Calculated properties

| compound | system | theory | remark | result |
|---|---|---|---|---|
| gaseous CoF | name: cobalt monofluoride | ωB97M-V without VV10//ωB97X-D3(BJ) | a ground state's spin is unsure; spin-contaminated | molecular dipole moment 4.56 D |
| gaseous SiH3(hmds) | hmds: bis(trimethylsilyl)amido | PBE0-D3(BJ) | - | μ 0.98 D; energy of the highest occupied molecular orbital -7.02 eV; theoretical E_gap (HOMO-LUMO) 6.71 eV; vibrational zero-point energy 668.9 kJ/mol; entropy at 298 K and standard pressure 557 J/(mol K); calculated harmonic wavenumber of the strongest IR absorption band 957 cm⁻¹ |
| gaseous PbH2 | name: lead dihydride | ωB97M-V without VV10//ωB97X-D3(BJ) | - | molecular dipole moment 1.44 D |
| gaseous GeH3(NHtBu) | name: (tert-butylamino)germane | ωB97M-V without VV10//ωB97X-D3(BJ) | - | molecular dipole moment 0.87 D |
| pair of neutral Cu and Rh atoms in vacuum | lowest electronic state located, positive if the negative end points away from Rh | scalar-relativistic r2SCAN | - | dipole moment with the atoms 2.2 Å apart 0.64 D |
| gaseous Ir(CH3CH(CH3)O)F5 | - | ωB97X-D3(BJ) | - | molecular dipole moment 5.83 D |
| pair of neutral Be and Pd atoms in vacuum | lowest electronic state located, positive if the negative end points away from Pd | scalar-relativistic r2SCAN | - | dipole moment with the atoms 0.9 Å apart -1.80 D; dipole moment with the atoms 1 Å apart -0.12 D; dipole moment with the atoms 1.1 Å apart 0.58 D; dipole moment with the atoms 1.2 Å apart 0.88 D; dipole moment with the atoms 1.3 Å apart 0.99 D; dipole moment with the atoms 1.4 Å apart 0.98 D |
| gaseous Ru(nacnac)2 | nacnac: N,N'-dimethyl-2,4-pentanediiminato | PBE0-D3(BJ) | a ground state's spin is unsure | μ 0.10 D; energy of the highest occupied molecular orbital -4.27 eV; theoretical E_gap (HOMO-LUMO) 3.63 eV; vibrational zero-point energy 1021.8 kJ/mol; entropy at 298 K and standard pressure 639 J/(mol K); calculated harmonic wavenumber of the strongest IR absorption band 3016 cm⁻¹ |